Formula & Symmetry & Case & Theory & Remark & Result \\
\hline
Ti3SnO8 & Cmmm & (010) surface & DFT (r2SCAN) & - & surface energy 0.72 J/m2 \\
pyrochlore neodymium zirconate & - & - & DFT (r2SCAN) & - & lattice thermal conductivity in its best direction at 300 K by the Boltzmann equation in r2SCAN 1.61 W/(m K) \\
triclinic Ca1 O18 V13 & P1, triclinic & - & r²SCAN+U & - & largest atomic moment 1.90 μB; magnetisation 0.00 T; lead of parallel spins over the best other order -133 meV per magnetic atom \\
monoclinic Hf1 O4 Sn1 & P2/c, monoclinic & temperature: 300, grain: 20 & Boltzmann equation in r²SCAN & - & mean lattice thermal conductivity at 300 K by the Boltzmann equation in r2SCAN 15.87 W/(m K); lattice thermal conductivity in its worst direction at 300 K by the Boltzmann equation in r2SCAN 12.50 W/(m K); ratio of the best direction's lattice thermal conductivity to the worst's at 300 K by the Boltzmann equation in r2SCAN 1.50; mean width of the phonons, as a share of their frequency, at 300 K by the Boltzmann equation in r2SCAN 1.10 %; share of the lattice thermal conductivity that is tunnelling between modes at 300 K by the Boltzmann equation in r2SCAN 2.00 %; mean lattice thermal conductivity in r2SCAN at 300 K in grains of 20 nm 5.25 W/(m K) \\
tetragonal Cd2 S1 Se1 & I-42d, tetragonal & - & r²SCAN+rVV10 & - & density 5.23 g/cm³; energy above competing phases 4 meV/atom; cohesive energy 2.86 eV/atom \\
MgCo4Zn & F-43m & - & DFT (r2SCAN) & - & net magnetic moment 1.11 μB/atom \\
rhombohedral Al3 Li1 Sc4 & R-3m, rhombohedral & - & DFT (r2SCAN) & - & bulk modulus 70 GPa \\
cubic La7 Se8 & Fm-3m, cubic & - & r²SCAN+rVV10 & - & density 5.95 g/cm³; energy above competing phases 25 meV/atom; cohesive energy 5.68 eV/atom; states at Fermi level 0.45 per eV per atom \\
trigonal Al2 Mg2 S2 Se3 & P-3m1, trigonal & - & PBEsol, with the gap widened to HSE06's & - & electronic permittivity with the gap widened to HSE06's 5.2; static permittivity with the gap widened to HSE06's 9.7 \\
Mg4ZnTe5 & R3m & - & r²SCAN+rVV10 & - & bulk modulus 40 GPa \\
tetragonal Al6 Fe5 & I4/mmm, tetragonal & - & DFT (r2SCAN) & - & volume 12.3 Å³/atom \\
Na2CuFeO4 & P2/m & temperature: 300 & Boltzmann equation in PET-OMat, on a structure that the potential relaxed and DFT didn't & without scattering by spins & lattice thermal conductivity along b at 300 K by the Boltzmann equation in a learned potential 10.64 W/(m K); lattice thermal conductivity along c at 300 K by the Boltzmann equation in a learned potential 5.71 W/(m K) \\
orthorhombic sodium ozonide & Imm2, orthorhombic & - & r²SCAN+U, with HSE06's ε∞ & - & largest coupling of a longitudinal thickness vibration 14.9 %; largest longitudinal piezoelectric voltage coefficient 464.0 mV m/N; largest harvesting figure e31,f²/ε 6.6 GPa; largest coupling of a shear thickness vibration 21.0 % \\
Ag2In2Te3S & C2 & temperature: 600, bands: hse06, carriers: electrons, doping: 19 & perturbation theory (r²SCAN) & - & electronic permittivity, as AMSET was given it 9.0 \\
tetragonal Al1 Ga3 P4(102) & I-42m, tetragonal & - & r²SCAN+rVV10 & - & ionization energy 5.68 eV \\
Li3VSe4 & P-43m & - & hybrid DFT (HSE06) & - & theoretical least direct gap 2.72 eV \\